Calculated properties

HISS + one-dimensional multiphonon theory with HSE06 coupling predicts that the vacancy–Sr complex (VO–SrHf) in monoclinic HfO2 [P21/c] (O site in a shell of 3 Hf, mean radius 2.08 Å, charge states +2 and +1 with net moments of 0 μB and 1 μB respectively, the +1 state being metastable) (remark: one charge is never the lowest (negative U); from an extrapolated curve; other routes probably dominate; such values missed their lab check badly, and real capture can be far faster) has a direct NMP electron capture cross section, 300 K, charge state +2 of 1.2e-15 cm².
DD-r2SCAN + one-dimensional multiphonon theory with HSE06 coupling gives vanadium (V, which isn't a vacancy) on Si's site next to a vacancy of C in 4H-SiC [P63mc] (on the hexagonal site of C and the hexagonal site of Si, net spin 2 μB at charge +1 and 1 μB at charge 0) (remark: the spin is unsure; the carrier changes its orbital on the way; from an extrapolated curve; other routes probably dominate; such values missed their lab check badly, and real capture can be far faster) a direct NMP electron capture cross section, 300 K, charge state +1 of 6.7e-22 cm².